Calculated properties

When RuSbAs [Pmn21] is calculated with r²SCAN, the elastic constant (C11) is 234 GPa, the elastic constant (C12) is 38.7 GPa, the elastic constant (C13) is 90.6 GPa, the elastic constant (C22) is 331 GPa, the elastic constant (C23) is 94.9 GPa and the elastic constant (C33) is 281 GPa. We ran r²SCAN on La2ScPd4Sn3 [P-4m2] and found that its width of hyperbolic range is 0.00 eV and its mean interband ε2 from 800 to 2500 nm is 35. When Li3Mg2NpS6 [C2/m] is calculated with r²SCAN, the electron density of states mass is 7.2 m_e, the effective density of conduction states at 300 K is 4.9e+20 per cm³, the distance to the next conduction band of its spin is 0.00 eV, the hole mass is 6.7 m_e, the hole density of states mass is 6.2 m_e and the effective density of valence states at 300 K is 3.9e+20 per cm³. We ran r2SCAN+rVV10 on C18H20N8NiO2 [P-1] and found that its calculated band gap is 2.03 eV. We ran r2SCAN+rVV10 shifted to the HSE06 gap on LiAg3Br4 [I-42m] and found that its onset of direct absorption at 1 per μm is 3.09 eV, its calculated onset above band gap is 0.02 eV, its onset of direct absorption at 10 per μm is 4.78 eV, its direct absorption at 589 nm is 0.00 per μm and its efficiency of an ideal solar cell 0.5 μm thick by direct absorption is 3.5 %. When TaSe3 [P21/m] is calculated with r2SCAN+rVV10, the bulk modulus is 54 GPa. When NaLaCo4P4 [P4/mmm] is calculated with r²SCAN, the net magnetic moment is 0.24 μB per atom. When K2Zn2Mo3O12 [P21/c] is calculated with r²SCAN, the electrons per atom (filled shells, O 2p) is 4.9 and the band centre from the valence band top (filled shells, O 2p) is -2.07 eV. When Na3Ba2US6 [C2/m] is calculated with r2SCAN+rVV10, the band centre from the valence band top (filled shells, S 3p) is -1.67 eV. We ran r²SCAN on Sc3ZrSi8 [Pmm2] and found that its absorption of a small sphere in water (400 to 700 nm) is 13 μm²/μm³ and its absorption of a small sphere in water (700 to 1350 nm) is 5.2 μm²/μm³. We ran r2SCAN+rVV10 on C16H16N2OS [P-1] and found that its nearest neighbours (H–N) is 1.02 Å, its nearest neighbours (C–H) is 1.08 Å, its nearest neighbours (C–O) is 1.23 Å, its nearest neighbours (C–N) is 1.33 Å, its nearest neighbours (C–C) is 1.39 Å and its nearest neighbours (C–S) is 1.68 Å. When MoCoZn [I4mm] is calculated with r²SCAN, the net magnetic moment is 0.00 μB per atom.